{"compound": "Hf8Ru3Ni", "space_group": "No. 123", "method": "PBEsol", "bulk modulus B0 [GPa]": 157}
{"compound": "Au4Ag3", "space_group": "No. 71", "method": "SevenNet-l3i5 (machine-learned potential)", "bulk modulus B0 [GPa]": 117}
{"compound": "Nb3TaO8", "space_group": "Pmmm", "method": "MACE-MPA-0 (machine-learned potential)", "bulk modulus B0 [GPa]": 228}
{"compound": "LaZr2Ge", "space_group": "No. 63", "method": "r²SCAN", "bulk modulus B0 [GPa]": 64}
{"compound": "SrNi2Si2", "space_group": "No. 139", "method": "PBEsol", "bulk modulus B0 [GPa]": 87}
{"compound": "HfNiSi3", "space_group": "No. 65", "method": "PBEsol", "bulk modulus B0 [GPa]": 162}
{"compound": "Mo3Ir2Ni", "space_group": "No. 187", "method": "PBEsol", "bulk modulus B0 [GPa]": 302}
{"compound": "Pd2AgSn", "space_group": "No. 123", "method": "PBEsol", "bulk modulus B0 [GPa]": 152}
{"compound": "TaCu", "space_group": "Pm-3m", "method": "PBEsol", "bulk modulus B0 [GPa]": 205}
{"compound": "NbCoCu4", "space_group": "F-43m", "system": "on the lattice of NbIrCu4", "method": "HSE06", "remark": "doubtful", "bulk modulus B0 [GPa]": 167}
{"compound": "W2Ru", "space_group": "No. 164", "system": "on the lattice of V2Ru", "method": "r²SCAN", "bulk modulus B0 [GPa]": 555}
{"compound": "Co5Ni3Pt2", "space_group": "No. 38", "method": "SevenNet-l3i5 (machine-learned potential)", "bulk modulus B0 [GPa]": 212}